DFT results

compound & space group & system & theory & bulk modulus B [GPa] & measured \\
\hline
tetragonal TiPt2Al & #123 & using the TiCu2Al cell parameters & MACE-MPA-0 (machine-learned potential) & 345 & - \\
rhombohedral CdH12TeO9 & #146 & using the MgH12TeO9 cell parameters & GGA-PBEsol & 56 & - \\
cubic TiPd7 & #225 & at 3 gigapascals & GGA-PBEsol & 221 & - \\
MgO & Pm-3m & at 8 GPa & AFQMC & 199 & MgO (periclase, Fm-3m) at ambient pressure: bulk modulus 159.9 GPa (single crystal, 298 K, isothermal, ultrasonic interferometry) \\
cubic Pt7Al & #225 & - & PET-OMAD-S (machine-learned potential) & 249 & - \\
orthorhombic CdPbPSb & #24 & - & PET-OMat-S (machine-learned potential) & 38 & - \\
SrAuNi4 & P-6m2 & - & PET-OMat-S (machine-learned potential) & 108 & - \\
tetragonal Ca2PtNi3P4 & #115 & - & PET-OMat-S (machine-learned potential) & 123 & - \\
rhombohedral SrLi2Au2Al2 & #166 & using the SrMg2Au2Al2 cell parameters & r2SCAN meta-GGA & 33 & - \\
orthorhombic Pt6Cu2Zn & #69 & using the Au6Cu2Zn cell parameters & r2SCAN meta-GGA & 122 & - \\
CsKH2I4 & I422 & - & GGA-PBEsol & 10 & - \\
trigonal ScTiSnN & #164 & - & GGA-PBEsol & 133 & - \\
tetragonal Ti2IrPtCu2Al2 & #115 & - & PET-OMat-S (machine-learned potential) & 167 & - \\
monoclinic In5Ga3P8 & #12 & - & MACE-MPA-0 (machine-learned potential) & 88 & - \\
Y3PS2 & C2/c & - & MACE-MPA-0 (machine-learned potential) & 84 & - \\
monoclinic Co3Au3In2 & #6 & - & MACE-MPA-0 (machine-learned potential) & 100 & - \\